Compound & System & Method & Remark & s-electron gain inside the atomic sphere vs. the same atom with no defect \\
\hline
a-InGaZnO (In:Ga:Zn = 5:1:3) & In atom (with a share of the trapped electrons; neighbours O at 2.11, 2.20, 2.20, 2.22 and 2.49 Å; nearest metal In at 2.84 Å; 2.12 Å from the defect) at an O vacancy (charge 0; the missing O was bonded to 3 In and 1 Ga; nearest metals In at 2.0 Å, In at 2.1 Å, In at 2.3 Å, Ga at 2.6 Å and In at 3.5 Å) & r2SCAN meta-GGA & a learned potential made the glass; it may ionize in a larger cell & 0.06 \\
a-InGaZnO (In:Ga:Zn = 2:1:2) & In atom (with a share of the trapped electrons; neighbours O at 2.04, 2.18 and 2.19 Å; nearest metal Zn at 2.56 Å; 1.87 Å from the defect) at an O vacancy (charge 0; the missing O was bonded to 2 In and 2 Zn; nearest metals Zn at 1.8 Å, In at 1.9 Å, Zn at 2.2 Å, In at 2.5 Å and In at 2.9 Å) & r2SCAN meta-GGA & a learned potential made the glass; it may ionize in a larger cell & 0.11 \\
amorphous Ga-Zn-O with Ga:Zn = 1:1 & Ga atom (with a share of the trapped electrons; neighbours O at 1.86, 1.87 and 1.88 Å; nearest metal Ga at 2.51 Å; 1.59 Å from the defect) at an O vacancy (charge 0; the missing O was bonded to 2 Ga and 2 Zn; nearest metals Ga at 1.4 Å, Ga at 1.6 Å, Zn at 2.3 Å, Zn at 2.8 Å and Zn at 2.9 Å) & r2SCAN meta-GGA & a learned potential made the glass & 0.07 \\
amorphous InGaZnO4 (cooled at 270 K/ps) & In atom (with a share of the trapped electrons; neighbours O at 2.06, 2.15 and 2.63 Å; nearest metal In at 2.83 Å; 3.51 Å from the defect) at an O vacancy holding one H (charge -1; as H on metal; the missing O was bonded to 2 In, 1 Ga and 1 Zn; nearest metals Ga at 1.8 Å, Zn at 1.9 Å, In at 2.3 Å, In at 3.5 Å and In at 3.6 Å) & r2SCAN meta-GGA & a learned potential made the glass; metals trap two of the electrons, and in HSE06 such forms are almost never as stable as charge +1; includes a lasting rearrangement of the glass & 0.26 \\
a-InGaZnO (In:Ga:Zn = 1:2:1) & Ga atom (with a share of the trapped electrons; neighbours O at 1.83, 1.89 and 1.91 Å; nearest metal In at 2.92 Å; 1.68 Å from the defect) at an O vacancy (charge 0; the missing O was bonded to 1 In and 2 Ga; nearest metals In at 1.6 Å, Ga at 1.7 Å, Ga at 2.9 Å, In at 3.1 Å and Zn at 3.4 Å) & r2SCAN meta-GGA & a learned potential made the glass; includes a lasting rearrangement of the glass & 0.05 \\
a-InGaZnO (In:Ga:Zn = 2:1:1) & In atom (with a share of the trapped electrons; neighbours O at 2.07, 2.16 and 2.28 Å; nearest metal In at 3.08 Å; 2.8 Å from the defect) at an O vacancy holding one H (charge -1; as H on metal; the missing O was bonded to 3 In and 1 Zn; nearest metals Zn at 1.8 Å, In at 2.2 Å, In at 2.7 Å, In at 2.8 Å and In at 3.4 Å) & r2SCAN meta-GGA & a learned potential made the glass; it may ionize in a larger cell; metals trap two of the electrons, and in HSE06 such forms are almost never as stable as charge +1 & 0.24 \\
a-InGaZnO (In:Ga:Zn = 10:1:1) & Ga atom (with a share of the trapped electrons; neighbours O at 1.82, 1.89 and 1.89 Å; nearest metal In at 3.05 Å; 1.81 Å from the defect) at an O vacancy (charge 0; the missing O was bonded to 2 In and 1 Ga; nearest metals Ga at 1.8 Å, In at 2.1 Å, In at 2.6 Å, In at 3.1 Å and In at 3.2 Å) & r2SCAN meta-GGA & a learned potential made the glass; it may ionize in a larger cell & 0.08 \\
amorphous In-Ga-Zn oxide (In:Ga:Zn = 5:1:6) & In atom (with a share of the trapped electrons; neighbours O at 2.10, 2.29 and 2.31 Å; nearest metal In at 3.26 Å; 1.68 Å from the defect) at an O vacancy holding one H (charge -1; as H on metal; the missing O was bonded to 1 In, 1 Ga and 1 Zn; nearest metals In at 1.7 Å, In at 2.0 Å, In at 2.3 Å, Zn at 2.3 Å and Zn at 3.7 Å) & r2SCAN meta-GGA & a learned potential made the glass; the structure isn't a minimum in HSE06; metals trap two of the electrons, and in HSE06 such forms are almost never as stable as charge +1 & 0.14 \\
amorphous In-Zn oxide (In:Zn = 1:1) & Zn atom (with a share of the trapped electrons; neighbours O at 1.82, 1.87 and 1.90 Å; nearest metal Zn at 2.89 Å; 3.33 Å from the defect) at an O vacancy (charge 0; the missing O was bonded to 3 In and 1 Zn; nearest metals Zn at 1.8 Å, In at 2.0 Å, In at 2.5 Å, In at 2.7 Å and Zn at 2.8 Å) & r2SCAN meta-GGA & a learned potential made the glass & 0.05 \\
amorphous In-Zn-O with In:Zn = 5:1 & In atom (with a share of the trapped electrons; neighbours O at 2.12, 2.16 and 2.32 Å; nearest metal In at 2.82 Å; 2.87 Å from the defect) at interstitial H (charge -1; as a hydroxyl; nearest metals In at 2.4 Å, In at 2.6 Å, In at 2.6 Å, In at 2.9 Å and In at 3.0 Å) & r2SCAN meta-GGA & a learned potential made the glass; it may ionize in a larger cell; metals trap two of the electrons, and in HSE06 such forms are almost never as stable as charge +1; includes a lasting rearrangement of the glass & 0.20 \\
a-InGaZnO (In:Ga:Zn = 3:2:1) & In atom (with a share of the trapped electrons; neighbours O at 2.13, 2.16, 2.16, 2.29 and 2.30 Å; nearest metal Zn at 2.89 Å; 2.92 Å from the defect) at an O vacancy holding one H (charge -1; as H on metal; the missing O was bonded to 2 In and 2 Ga; nearest metals In at 2.0 Å, In at 2.3 Å, Ga at 2.3 Å, Ga at 2.3 Å and In at 2.9 Å) & r2SCAN meta-GGA & a learned potential made the glass; it may ionize in a larger cell; metals trap two of the electrons, and in HSE06 such forms are almost never as stable as charge +1 & 0.06 \\
amorphous In-Ga-Zn oxide (In:Ga:Zn = 1:4:1) & Zn atom (with a share of the trapped electrons; neighbours O at 1.99, 2.05, 2.15 and 2.20 Å; nearest metal Ga at 2.40 Å; 3.17 Å from the defect) at an O vacancy holding one H (charge -1; as H on metal; the missing O was bonded to 3 Ga; nearest metals Ga at 1.8 Å, Ga at 2.2 Å, Ga at 2.4 Å, Ga at 2.8 Å and Zn at 3.2 Å) & r2SCAN meta-GGA & a learned potential made the glass; it may ionize in a larger cell; metals trap two of the electrons, and in HSE06 such forms are almost never as stable as charge +1 & 0.05 \\
amorphous In-Ga-Zn oxide (In:Ga:Zn = 3:1:1) & In atom (with a share of the trapped electrons; neighbours O at 2.16, 2.18, 2.18 and 2.59 Å; nearest metal Zn at 3.03 Å; 2.01 Å from the defect) at an O vacancy (charge 0; the missing O was bonded to 2 In and 1 Zn; nearest metals In at 2.0 Å, Zn at 2.1 Å, In at 2.6 Å, In at 2.7 Å and Ga at 3.4 Å) & r2SCAN meta-GGA & a learned potential made the glass; it may ionize in a larger cell & 0.17 \\
a-InGaZnO (In:Ga:Zn = 1:1:2) & Ga atom (with a share of the trapped electrons; neighbours O at 1.86, 1.92 and 1.95 Å; nearest metal Zn at 2.41 Å; 3.28 Å from the defect) at interstitial H (charge -1; as a hydroxyl; nearest metals Zn at 2.3 Å, Zn at 2.3 Å, Ga at 2.5 Å, Ga at 2.8 Å and In at 3.0 Å) & r2SCAN meta-GGA & a learned potential made the glass; metals trap two of the electrons, and in HSE06 such forms are almost never as stable as charge +1 & 0.09 \\
a-InGaZnO (In:Ga:Zn = 1:3:2) & Ga atom (with a share of the trapped electrons; neighbours O at 1.87, 1.91 and 1.97 Å; nearest metal Ga at 2.54 Å; 3.46 Å from the defect) at interstitial H (charge -1; as a hydroxyl; nearest metals Ga at 2.4 Å, In at 2.7 Å, In at 2.8 Å, Ga at 3.1 Å and Zn at 3.4 Å) & r2SCAN meta-GGA & a learned potential made the glass; metals trap two of the electrons, and in HSE06 such forms are almost never as stable as charge +1 & 0.10 \\
amorphous Ga2O3 & Ga atom (with a share of the trapped electrons; neighbours O at 1.88, 1.91 and 1.95 Å; nearest metal Ga at 2.51 Å; 3.58 Å from the defect) at interstitial H (charge -1; as a hydroxyl; nearest metals Ga at 2.4 Å, Ga at 2.6 Å, Ga at 2.7 Å, Ga at 2.8 Å and Ga at 2.9 Å) & r2SCAN meta-GGA & a learned potential made the glass; metals trap two of the electrons, and in HSE06 such forms are almost never as stable as charge +1; includes a lasting rearrangement of the glass & 0.17 \\
a-InGaZnO (In:Ga:Zn = 4:2:3) & Ga atom (with a share of the trapped electrons; neighbours O at 1.89, 1.91 and 1.91 Å; nearest metal Zn at 2.71 Å; 1.69 Å from the defect) at an O vacancy (charge 0; the missing O was bonded to 1 In, 1 Ga and 2 Zn; nearest metals Ga at 1.7 Å, Zn at 1.9 Å, Zn at 2.0 Å, In at 2.9 Å and Ga at 3.2 Å) & r2SCAN meta-GGA & a learned potential made the glass & 0.08 \\
a-InGaZnO (In:Ga:Zn = 1:1:4) & Ga atom (with a share of the trapped electrons; neighbours O at 1.86, 1.89 and 1.90 Å; nearest metal Zn at 2.66 Å; 1.41 Å from the defect) at an O vacancy (charge 0; the missing O was bonded to 2 Ga and 1 Zn; nearest metals Ga at 1.4 Å, Ga at 1.6 Å, Zn at 1.7 Å, Ga at 3.1 Å and Ga at 3.5 Å) & r2SCAN meta-GGA & a learned potential made the glass & 0.07 \\
amorphous In-Ga-O with In:Ga = 1:1 & Ga atom (with a share of the trapped electrons; neighbours O at 1.86, 1.91 and 1.93 Å; nearest metal Ga at 2.43 Å; 2.97 Å from the defect) at interstitial H (charge -1; as a hydroxyl; nearest metals Ga at 2.4 Å, In at 2.6 Å, Ga at 2.9 Å, Ga at 3.0 Å and Ga at 3.1 Å) & r2SCAN meta-GGA & a learned potential made the glass; metals trap two of the electrons, and in HSE06 such forms are almost never as stable as charge +1; includes a lasting rearrangement of the glass & 0.06 \\
amorphous In$_2$O$_3$ (a-In$_2$O$_3$) & In atom (with a share of the trapped electrons; neighbours O at 2.07, 2.18, 2.21 and 2.30 Å; nearest metal In at 2.97 Å; 4.66 Å from the defect) at interstitial H (charge -1; as a hydroxyl; nearest metals In at 2.4 Å, In at 2.5 Å, In at 2.6 Å, In at 2.8 Å and In at 3.1 Å) & r2SCAN meta-GGA & a learned potential made the glass; the structure isn't a minimum in HSE06; metals trap two of the electrons, and in HSE06 such forms are almost never as stable as charge +1; includes a lasting rearrangement of the glass & 0.07 \\
amorphous In-Ga-Zn oxide (In:Ga:Zn = 2:2:1) & In atom (with a share of the trapped electrons; neighbours O at 2.12, 2.16, 2.23, 2.29 and 2.41 Å; nearest metal In at 2.87 Å; 3.69 Å from the defect) at interstitial H (charge -1; as a hydroxyl; nearest metals Ga at 2.6 Å, In at 2.6 Å, Ga at 2.6 Å, In at 2.7 Å and Ga at 3.1 Å) & r2SCAN meta-GGA & a learned potential made the glass; it may ionize in a larger cell; metals trap two of the electrons, and in HSE06 such forms are almost never as stable as charge +1 & 0.07 \\
amorphous Ga-Zn-O with Ga:Zn = 5:1 & Ga atom (with a share of the trapped electrons; neighbours O at 1.81, 1.84, 1.85 and 1.85 Å; nearest metal Ga at 2.80 Å; 2.34 Å from the defect) at an O vacancy (charge 0; the missing O was bonded to 2 Ga and 2 Zn; nearest metals Zn at 1.6 Å, Ga at 1.6 Å, Zn at 2.2 Å, Ga at 2.3 Å and Ga at 3.2 Å) & r2SCAN meta-GGA & a learned potential made the glass & 0.05 \\
amorphous Ga-Zn-O with Ga:Zn = 1:5 & Zn atom (with a share of the trapped electrons; neighbours O at 1.96 and 2.01 Å; nearest metal Zn at 2.53 Å; 1.6 Å from the defect) at an O vacancy (charge 0; the missing O was bonded to 4 Zn; nearest metals Zn at 1.5 Å, Zn at 1.6 Å, Zn at 2.3 Å, Zn at 2.4 Å and Zn at 3.6 Å) & r2SCAN meta-GGA & a learned potential made the glass & 0.06 \\